Simulation summary

1. Tb5Si3C (P63/mcm, No. 193): r²SCAN average QTAIM atomic volume of Tb 17.9 Å^3, average QTAIM atomic volume of Si 31.8 Å^3, average QTAIM atomic volume of C 16.9 Å^3
2. Ba2NiCuAs2 (P-6m2): r²SCAN average QTAIM atomic volume of Ba 26.7 Å^3, average QTAIM atomic volume of Ni 18.5 Å^3, average QTAIM atomic volume of Cu 18.2 Å^3, average QTAIM atomic volume of As 28.5 Å^3
3. K5H4Br (R-3m): r²SCAN+rVV10 average QTAIM atomic volume of K 23.8 Å^3, average QTAIM atomic volume of H 22.1 Å^3, average QTAIM atomic volume of Br 41.5 Å^3
4. Pd2VO6 (P42/mnm, No. 136): r²SCAN average QTAIM atomic volume of Pd 10.8 Å^3, average QTAIM atomic volume of V 6.7 Å^3, average QTAIM atomic volume of O 10.8 Å^3
5. C10H20O2 (P21, No. 4): r²SCAN+rVV10 average QTAIM atomic volume of C 7.8 Å^3, average QTAIM atomic volume of H 6.5 Å^3, average QTAIM atomic volume of O 15.2 Å^3
6. K2ZnPo2 (Ibam): r²SCAN+rVV10 average QTAIM atomic volume of K 23.9 Å^3, average QTAIM atomic volume of Zn 17.4 Å^3, average QTAIM atomic volume of Po 60.3 Å^3
7. Ti3Ni3Pd (P63/m, No. 176): r²SCAN average QTAIM atomic volume of Ti 10.3 Å^3, average QTAIM atomic volume of Ni 14.0 Å^3, average QTAIM atomic volume of Pd 21.7 Å^3
8. Sr11Bi10 (I4/mmm): r²SCAN+rVV10 average QTAIM atomic volume of Sr 22.1 Å^3, average QTAIM atomic volume of Bi 51.2 Å^3